{"formula": "MgCd2ZnS4", "sg": "R3m", "xc": "PBEsol", "mean electron effective mass [electron masses]": 0.16}
{"formula": "MgHgTe2", "sg": "R3m", "xc": "r²SCAN", "density [g/cm³]": 5.758, "mean distance to the nearest neighbour [Å]": 2.812, "lattice constant a [Å]": 4.624, "lattice constant c [Å]": 22.43, "mean distance from the Te site to its 4 nearest neighbours [Å]": 2.823}
{"formula": "Fe2CoNi", "sg": "P4mm", "case": "under uniaxial strain of +0.75% in the [100] direction", "xc": "MACE-MPA-0 (machine-learned potential)", "energy relative to the unstrained cell [meV/atom]": 0.262, "uniaxial stress, positive in tension [GPa]": 0.902}
{"formula": "PbSiGe2", "sg": "P-4m2", "case": "+1% biaxial strain in the (001) plane, other dimensions held", "xc": "PET-MAD-S 1.6 (machine-learned potential)", "energy relative to the unstrained cell [meV/atom]": 2.140, "mean in-plane stress, positive in tension [GPa]": 1.278}
{"formula": "InCu7O4", "sg": "P2/m", "xc": "PBE", "shortest distance from In to its first shell of neighbours [Å]": 2.486, "longest distance from In to its first shell of neighbours [Å]": 2.486}
{"formula": "ordered MgI0.25Br1.75", "sg": "Cm", "xc": "PBEsol", "volume [Å³ per atom]": 26.8}
{"formula": "ordered Cd0.75Zn0.25S", "sg": "P-43m", "xc": "LDA", "lattice constant a [Å]": 5.653, "density [g/cm³]": 4.879, "mean distance to the nearest neighbour [Å]": 2.383, "shortest distance from S to its first shell of neighbours [Å]": 2.316, "longest distance from S to its first shell of neighbours [Å]": 2.495}
{"formula": "MnBr2", "sg": "C2/m", "case": "at 1.5 GPa", "xc": "LDA", "largest spin moment on one atom [μB]": 4.671, "measured": "MnBr2 (trigonal, P-3m1) at ambient pressure: ordered moment = 5 μB (for Mn, 1.35 K)"}
{"formula": "Co3NiGeSi3", "sg": "R3", "xc": "MACE-MPA-0 (machine-learned potential)", "formation energy [eV per atom]": -0.47}
{"formula": "ordered GeS0.5Se0.5", "sg": "R-3m", "xc": "PET-MAD-S 1.6 (machine-learned potential)", "volume [Å³ per atom]": 21.2}
{"formula": "beta-Ge3N4", "sg": "P63/m", "case": "(0001) biaxial strain, ε_∥ = +2%, ε_⊥ = 0", "xc": "PBE", "theoretical smallest direct gap [eV]": 1.222}
{"formula": "ordered In0.625Ga0.375Se0.625S0.375", "sg": "Pm", "xc": "r2SCAN+D3(BJ)", "shortest distance from Ga to its first shell of neighbours [Å]": 2.348, "longest distance from Ga to its first shell of neighbours [Å]": 2.629}
{"formula": "CaI2", "sg": "Pnnm", "xc": "LDA", "mean electronic relative permittivity": 4.044, "long-wavelength refractive index (mean over directions)": 2.011, "measured": "CaI2 (P-3m1): refractive index = 1.8 (at 410 nm)"}
{"formula": "Au3Ag4In5", "sg": "Cm", "case": "biaxial ε_∥ = -1.5%, (010) plane", "xc": "r²SCAN", "lattice constant a [Å]": 9.426, "lattice constant b [Å]": 5.781, "lattice constant c [Å]": 9.380, "density [g/cm³]": 11.05, "mean distance to the nearest neighbour [Å]": 2.791, "shortest distance from Au to its first shell of neighbours [Å]": 2.708}
{"formula": "ordered Mg0.5Cd0.5Ga2O4", "sg": "F-43m", "case": "biaxial ε_∥ = -1%, (001) plane", "xc": "PBE", "remark": "without LO-TO splitting", "highest zone-center phonon frequency [cm⁻¹]": 714}
{"formula": "chalcopyrite CuAlS2", "sg": "I-42d", "case": "on the lattice of CuGaS2", "xc": "PBE+D3(BJ)", "hole mass (harmonic mean over directions) [m_e]": 0.706, "measured": "unstrained CuAlS2 (I-42d): hole mass = 1.1 m_e (single crystal, heavy holes, topmost valence band V1, from exciton translation mass 1.0-1.3, exciton reflectivity analysis)"}